First-principles data

quartz (silica) [P3$_2$21, trigonal], defect pair of an O interstitial and a H interstitial defect (O$_{i}$–H$_{i}$), charge state 0, total spin 1/2, approximate point group C1; PBEsol on HSE06 geometries; net spin on all the H atoms: 0.01 electrons; net spin on all the O atoms: 0.99 electrons; net spin on all the Si atoms: -0.01 electrons
layered hexagonal (held flat) Al0.67Sc0.33N with In on 8.33% of the cation sites, stress-free, one quasi-random Al28Sc16In4N48 cell; HSE06 on r²SCAN+rVV10 geometries (remark: not checked against measurements); energy relative to the wurtzite phase: 99.7 meV per formula unit
amorphous HfO$_2$ with 6.7×10¹⁴ OH/cm², reaction C4H10O3P* + H* → BuPO3H2 at a full inhibitor layer of butylphosphonic acid (bound by BuPO3H2 + OH* → PC4H10O3* + H2O; 3.3 per nm²), simulation cell cross-section 1.19 nm²; r²SCAN+rVV10 (remark: an unconfirmed saddle; one patch of a glass that a learned potential made; other bonds change too); H-O distance at the transition state (a bond that the reaction forms): 1.08 Å; O-H distance at the transition state (a bond that the reaction breaks): 1.49 Å; O-Hf distance at the transition state (a bond that the reaction breaks, shorter of two): 2.24 Å; O-Hf distance at the transition state (a bond that the reaction breaks, longer of two): 2.46 Å; lower bound on the transition state's imaginary frequency: 123 cm-1
α-beryllium oxide, Be vacancy defect (v$_{Be}$), charge -2, atom: Be with 4 O at 1.55 to 1.69 Å, 2.6 Å from the defect; r²SCAN; Bader charge of Be (ground state): 1.72 e; change in the Bader charge of Be (from the perfect crystal): 0.00 e
clean Ru(0001), surface Ru atom (bonded to 9 Ru, and to Ga of the adsorbate; level with the adsorbate-free surface's top heavy atom; one of 3 alike) beside reacted GaMe3 (split into CH3Ga (on Ru) and 2 × CH3 (on Ru)), coverage 0.99 × 10¹⁴ cm⁻²; r²SCAN ΔSCF on r²SCAN+rVV10 geometries (remark: its lab check passed, but had no case like this; other products may be lower); core-level Ru 3d5/2 binding energy (from the Fermi level, calibrated to one measured line): 279.61 eV; core-level Ru 3d5/2 binding-energy shift (relative to the substrate's own line): -0.38 eV; initial-state part of the Ru 3d5/2 shift (relative to the substrate's own line): -0.35 eV; final-state (screening) part of the Ru 3d5/2 shift (relative to the substrate's own line): -0.03 eV
SiCl$_3$I adsorbed on the Si-terminated (10$\bar{1}$1) surface of hexagonal MoSi$_2$; rev-vdW-DF2; Cl-Si bond length within the adsorbate: 2.04 Å; Si-I bond length within the adsorbate: 2.44 Å
OH/H-terminated Ge(100)-(2×1) (one of each per dimer, all OH on the same side of the dimer row), band of the bend of OH bonded to Ge (the higher in wavenumber of 2 such; 2 modes per cell) at the reacting site after the step O-H* + SiMe3(NMe2) → O-SiMe3* + HNMe2, supercell cross-section 1.3 nm²; GGA-PBEsol (remark: not checked against measurements; the product may have lower forms; rough, from few k-points); infrared intensity (per cell, summed over both in-plane directions): 500 km/mol
H interstitial (H_i) near the interface, m-HfO$_2$(001) on a-SiO$_2$, 0.5 Å into the amorphous SiO2 from interface 2, bonded to 1 O at charge +1, bonded to 2 Hf at charge -1, Fermi level at the VBM of monoclinic HfO2, against H2 molecules; r²SCAN (remark: one site in one model; the H stays a proton, with its electrons on the stack's own atoms; not checked against measurements); formation energy (charge 0): 1.23 eV
N occupying the oxygen site in amorphous 3:2:1 In-Ga-Zn oxide, O position with first-shell Ga at 1.86, 1.95 Å and In at 2.15 Å in the undefected host, E$_F$ at the CB minimum, (1/2)N$_2$ and (1/2)O$_2$ as energy references; HSE (remark: a learned potential made the glass; not checked against measurements, and a related check on crystals missed; a single hole may be bound too weakly; one site in one model); formation energy (charge 0): 4.36 eV
electron attachment to an isolated Nb(OH)4 molecule with dissociation into neutral Nb(OH)3 and the OH⁻ anion; ωB97M-V//ωB97X-D3(BJ) (remark: not checked against measurements; a ground state's spin is unsure); thermochemical threshold energy at 0 K: 2.69 eV
pseudomorphic Os on Ir(111); GGA-PBEsol (remark: the same calculation in r2SCAN+rVV10 missed its lab check on wetting); energy per atom to add monolayer 1 from the unstrained bulk metal (negative if it wets): 0.38 eV; energy per atom to add monolayer 2 from the unstrained bulk metal: -0.13 eV; energy per atom to add monolayer 3 from the unstrained bulk metal: 0.00 eV; change in surface energy from the first monolayer, against the bulk metal: 0.95 J/m²; binding energy per atom of the first monolayer against free atoms (positive if bound): 9.08 eV; energy per atom to bury the first monolayer under the substrate's top layer: -0.39 eV
the aqueous cleavage of the Si-C bond of Si(OH)3-CH3 (a cluster model of a low-k organosilicate) by HF2⁻, 3 further explicit waters, etchant at 1 mol/L, associative path; PBE0-D3(BJ)/SMD//B3LYP-D4 (remark: this method missed its lab check; B3LYP-D4 and ωB97M-V disagree, so the saddle may be misplaced); Gibbs energy barrier at 25 °C (largest rise from the reactants or any minimum reached first): 156.5 kJ/mol; log10 of the Eyring rate per bond in s⁻¹ (25 °C, 1 mol/L of etchant): -14.6
gaseous TaO(NH2)3, name: triamidooxotantalum; r²SCAN-D4//ωB97X-D3(BJ) (remark: not checked against measurements; the ion is at best metastable; a dipole-bound anion wouldn't show in this basis); adiabatic electron affinity: -0.37 eV
amorphous Al$_2$O$_3$ with 7.2×10¹⁴ OH/cm², reaction [CHO2]* + MoO2Cl2 → Cl* + [CHO2]MoO2Cl* at a full inhibitor layer of HCOOH (bound by HCOOH + OH* → CHO2* + H2O; 4.5 per nm²), less one molecule per cell,, supercell area 1.11 nm², p$_{gas}$ = 10 Pa; transition-state theory on r²SCAN+rVV10 (remark: not checked against measurements; one patch of a glass that a learned potential made; other bonds change too; the slab has a lower form; with estimated vibrations); log10 of the prefactor of the reaction from the adsorbed state in s⁻¹ (400 °C): 13.2; log10 of the rate constant of the reaction from the adsorbed state in s⁻¹ (400 °C): 5.9
nonpolar o-phase (Pbcn) Hf$_{0.5}$Zr$_{0.5}$O$_2$ (100) film with 6 layers of metal ions and vacuum on both sides, (hkl) in the 4.9 × 5.7 × 5.2 Å cell setting, Hf/Zr ordered in alternate planes, in-plane ε$_{xx}$ = ε$_{yy}$ = -1.5%, no adsorbates; r²SCAN+rVV10 (remark: not checked against measurements); in-plane stress along the cell's 5.13 Å edge (of the equally strained bulk crystal, positive if tensile): -2.63 GPa; in-plane stress perpendicular to the cell's 5.13 Å edge (of the equally strained bulk crystal, positive if tensile): -1.08 GPa; in-plane shear stress magnitude along the cell's 5.13 Å edge (of the equally strained bulk crystal): 0.00 GPa
gas-phase reaction Ru(EtCp)(dmpd) + C6H5OH → Ru(OC6H5)(EtCp) + Hdmpd, second reactant: a molecular model of a phenolic hydroxyl; surface modeled: an oxidised carbon mask, or a resist; Hdmpd: 2,4-dimethyl-1,3-pentadiene, dmpd: 2,4-dimethylpentadienyl; r²SCAN-D4//ωB97X-D3(BJ) (remark: not checked against measurements; the new group bends back onto the metal, which a surface may not allow); reaction enthalpy at 298 K: 135.2 kJ/mol
Ti in place of one Co atom 3.0 Å below the Co/Si-terminated CoSi(100) surface; BEEF-vdW on rescaled rev-vdW-DF2 geometries (remark: the same calculation in rev-vdW-DF2 missed its lab check on pure metals); segregation energy (from the like site 4.3 Å deep, negative if this site is favored): -0.49 eV
MgF2(110), reaction Mg* + 2 F* + SiBr4(g) → Mg vacancy + MgFBr(g) + SiFBr3(g) at a top Mg atom (originally bonded to 5 F), 1.58 nm² cell; HSE06-D3(BJ)//r²SCAN+rVV10 (remark: r2SCAN+rVV10 missed its lab check on which materials etch); overall reaction energy per atom removed: 5.17 eV
ruthenium aluminide (RuAl) [Pm$\bar{3}$m, cubic], stretched equally in all directions within (111), thickness unconstrained; r²SCAN (remark: run without spin, though a magnetic state lies lower at the highest stress; past the first instability in r2SCAN); volume change (at 22% biaxial strain): 38.6 %; volume change (at 24% biaxial strain): 42.5 %
the reaction WO2F2* → WO2F* + F* on W(110); rev-vdW-DF2 (remark: this method puts whole depositions too far uphill); reaction energy (each species adsorbed separately): -0.12 eV
a Si dangling bond (backed by two Si and one O) near the interface of SiO2 on Si(001), 1.3 Å into the Si from interface 1; HSE (remark: one site in one model); net spin moment (charge state -1): 0.00 μB; length of the Si atom's shortest bond, to O (charge state -1): 1.701 Å; intrinsic atomic orbital (IAO) charge of the Si atom (charge state -1): 0.23 e
the gas-phase reaction GeH2(thf) → GeH2 + THF, thf: tetrahydrofuran; ωB97M(2)//PBE0-D3(BJ) (remark: not checked against measurements); bond dissociation enthalpy at 298 K: 78.1 kJ/mol
gas-phase reaction Ni(OAc)2 → Ni(OAc) + OAc; a collision-limit estimate on PBE0-D3(BJ) (remark: not checked against measurements; a ground state's spin is unsure); log10 of an upper bound on the high-pressure rate constant in s⁻¹ (200 °C): -24.5; log10 of an upper bound on the high-pressure rate constant in s⁻¹ (300 °C): -16.8; log10 of an upper bound on the high-pressure rate constant in s⁻¹ (400 °C): -11.4
interstitial fluorine at the commensurate Ru(0001)/Al$_3$Sc(111) interface, solute coverage 1 atom per 0.87 nm², 3:13 coincidence cell, 16.1° rotation, Ru strained 2.7% and 2.7%; r²SCAN (remark: this method missed its lab check; an idealized interface, with no sites tried inside the Ru; the conductor would break within itself first); Rice-Wang change in the work of separation per solute atom (negative if embrittling) (solute on the Ru fracture surface): -0.36 eV; change in the work of separation per area (solute on the Ru fracture surface): -0.07 J/m²